oxygen vacancy near the a-HfO2/a-Al2O3 interface (5.5 Å into the amorphous HfO2 from interface 1, at a site bonded to 3 Hf) was studied in TASK (remark: one site in one model; shallow levels aren't counted; a lower structure may be missing), where its energetically favored charge state with the Fermi level at the top of the valence band of amorphous HfO2 equals 2 e and its stable charge state with the Fermi level at the conduction band minimum of a-HfO2 equals 0.00 e.